DFT results

- Al [Fm-3m], open step along [11-2] on the (111) surface, unreconstructed, one layer high: r2SCAN+rVV10 on rescaled PBEsol geometries (remark: this method missed its lab check) formation energy per unit step length extrapolated to the non-interacting step limit from terrace widths between 5.7 and 14.2 Å 103.1 meV/Å
- hexagonal Ru [P6₃/mmc, No. 194], step edge parallel to [1̄21̄0] between (101̄0) terraces, no reconstruction, monolayer-high: LDA on rescaled PBEsol geometries (remark: the same calculation in r2SCAN+rVV10 missed its lab check) formation energy per unit step length extrapolated to the non-interacting step limit from terrace widths between 8.5 and 16.9 Å 101.6 meV/Å
- cubic Mo [Im3̄m, No. 229], step along the [011̄] direction, of the type produced by an offcut toward (111), on the (211)-oriented surface, no reconstruction, monolayer-high: RPBE on rescaled PBEsol geometries (remark: the same calculation in r2SCAN+rVV10 missed its lab check; not converged with the slab's thickness or the k-mesh; depends on the convention for the terraces' area, here their perpendicular projection) formation energy per unit step length extrapolated to the non-interacting step limit from terrace widths between 6.3 and 14.4 Å 71.9 meV/Å
- cubic RuAl [Pm3̄m, No. 221], step edge parallel to [001] between (110) terraces, no reconstruction, monolayer-high: DFT-PBEsol (remark: the same calculation in r2SCAN+rVV10 missed its lab check) formation energy per unit step length extrapolated to the non-interacting step limit from terrace widths between 6.3 and 14.7 Å -111.5 meV/Å